Computed values

Crystal	Symmetry	Case	Functional	Remark	Distance between Rh and its nearest neighbor Te in the 0 charge state [angstrom]	Displacement of Rh from the lattice site in charge state 0 [angstrom]
alpha-arsenic telluride	C2/m, no. 12	substitutional Rh impurity at the As site, 4i site, CN = 6 (Te), mean d = 2.87 Å	DD-RSH-CAM	this charge state isn't settled	2.62	0.15